Computed values

According to diffusion Monte Carlo on cohesion (with LDA's fixed nodes, against r²SCAN+rVV10), HBr phase III [Cmc21] has a DMC correction to the cohesive energy of -0.01 eV per atom.
At the diffusion Monte Carlo on cohesion (with LDA's fixed nodes, against r²SCAN) level, orthorhombic NaClO4 [Cmcm] shows a DMC correction to the cohesive energy of -0.15 eV per atom.
According to diffusion Monte Carlo on cohesion (with LDA's fixed nodes, against r²SCAN), Na3Li2AlSi2O8 [Cmce] has a DMC correction to the cohesive energy of -0.10 eV per atom.
According to diffusion Monte Carlo on cohesion (with LDA's fixed nodes, against r²SCAN), Na2TeO4 [Pbcn] has a DMC correction to the cohesive energy of -0.20 eV per atom.
According to diffusion Monte Carlo on cohesion (with LDA's fixed nodes, against r²SCAN+rVV10), rock-salt BaS [Fm-3m] has a DMC correction to the cohesive energy of -0.27 eV per atom.
According to diffusion Monte Carlo on cohesion (with LDA's fixed nodes, against r²SCAN+rVV10), ClO2F [P-1] has a DMC correction to the cohesive energy of -0.36 eV per atom.
At the diffusion Monte Carlo on cohesion (with LDA's fixed nodes, against r²SCAN) level, scheelite-type CaSeO4 shows a DMC correction to the cohesive energy of -0.06 eV per atom.
According to diffusion Monte Carlo on cohesion (with LDA's fixed nodes, against r²SCAN), Be9Al2As8 [P-4] has a DMC correction to the cohesive energy of -0.23 eV per atom.
According to diffusion Monte Carlo on cohesion (with LDA's fixed nodes, against r²SCAN), chalcopyrite LiAlTe2 has a DMC correction to the cohesive energy of 0.13 eV per atom.
At the diffusion Monte Carlo on cohesion (with LDA's fixed nodes, against r²SCAN+rVV10) level, BrF5 [I4] shows a DMC correction to the cohesive energy of -0.30 eV per atom.
At the diffusion Monte Carlo on cohesion (with LDA's fixed nodes, against r²SCAN) level, LiAlSi4O10 [P2/c] shows a DMC correction to the cohesive energy of 0.06 eV per atom.
At the diffusion Monte Carlo on cohesion (with LDA's fixed nodes, against r²SCAN) level, Rb2SF6 [C2/m] shows a DMC correction to the cohesive energy of -0.09 eV per atom.
According to diffusion Monte Carlo on cohesion (with LDA's fixed nodes, against r²SCAN), monoclinic KClO3 [P2_1/m] has a DMC correction to the cohesive energy of -0.18 eV per atom.
At the diffusion Monte Carlo on cohesion (with LDA's fixed nodes, against r²SCAN) level, Ca2Si [Fm-3m] shows a DMC correction to the cohesive energy of -0.27 eV per atom.
According to diffusion Monte Carlo on cohesion (with LDA's fixed nodes, against r²SCAN+rVV10), ScBe2CN [P3m1] has a DMC correction to the cohesive energy of -0.33 eV per atom.
According to diffusion Monte Carlo on cohesion (with LDA's fixed nodes, against r²SCAN), brownmillerite-type Ca2Al2O5 has a DMC correction to the cohesive energy of -0.07 eV per atom.
At the diffusion Monte Carlo on cohesion (with LDA's fixed nodes, against r²SCAN+rVV10) level, Te2Cl [C2/m] shows a DMC correction to the cohesive energy of -0.22 eV per atom.
According to diffusion Monte Carlo on cohesion (with LDA's fixed nodes, against r²SCAN), CaBe2P2 [P-3m1] has a DMC correction to the cohesive energy of -0.30 eV per atom.
At the diffusion Monte Carlo on cohesion (with LDA's fixed nodes, against r²SCAN+rVV10) level, SeO2 [P4_2/mbc] shows a DMC correction to the cohesive energy of -0.23 eV per atom.
According to diffusion Monte Carlo on cohesion (with LDA's fixed nodes, against r²SCAN), ilmenite-type NaMgCl3 has a DMC correction to the cohesive energy of 0.05 eV per atom.
At the diffusion Monte Carlo on cohesion (with LDA's fixed nodes, against r²SCAN) level, YAlO3 [Pnma] shows a DMC correction to the cohesive energy of 0.02 eV per atom.
At the diffusion Monte Carlo on cohesion (with LDA's fixed nodes, against r²SCAN+rVV10) level, vacancy-ordered double perovskite Rb2TeBr6 [Fm-3m] shows a DMC correction to the cohesive energy of -0.14 eV per atom.
At the diffusion Monte Carlo on cohesion (with LDA's fixed nodes, against r²SCAN+rVV10) level, KHI2 [I4/mcm] shows a DMC correction to the cohesive energy of -0.08 eV per atom.
According to diffusion Monte Carlo on cohesion (with LDA's fixed nodes, against r²SCAN+rVV10), NH4HCO2 [Pc] has a DMC correction to the cohesive energy of 0.00 eV per atom.
According to diffusion Monte Carlo on cohesion (with LDA's fixed nodes, against r²SCAN+rVV10), KBrO3 [R3m] has a DMC correction to the cohesive energy of -0.27 eV per atom.
According to diffusion Monte Carlo on cohesion (with LDA's fixed nodes, against r²SCAN+rVV10), Be3P2 [P4_2/nmc] has a DMC correction to the cohesive energy of -0.42 eV per atom.
At the diffusion Monte Carlo on cohesion (with LDA's fixed nodes, against r²SCAN) level, monoclinic Y2O3 [C2/m] shows a DMC correction to the cohesive energy of 0.00 eV per atom.
At the diffusion Monte Carlo on cohesion (with LDA's fixed nodes, against r²SCAN) level, cubic Mg3P2 shows a DMC correction to the cohesive energy of -0.10 eV per atom.
According to diffusion Monte Carlo on cohesion (with LDA's fixed nodes, against r²SCAN), Al2TeO6 [P42/mnm] has a DMC correction to the cohesive energy of -0.12 eV per atom.
At the diffusion Monte Carlo on cohesion (with LDA's fixed nodes, against r²SCAN+rVV10) level, SrBrCl [Pnma] shows a DMC correction to the cohesive energy of -0.18 eV per atom.
At the diffusion Monte Carlo on cohesion (with LDA's fixed nodes, against r²SCAN) level, Sc2S3 [Immm] shows a DMC correction to the cohesive energy of -0.06 eV per atom.
At the diffusion Monte Carlo on cohesion (with LDA's fixed nodes, against r²SCAN) level, two-layer pseudowollastonite (CaSiO3) shows a DMC correction to the cohesive energy of -0.05 eV per atom.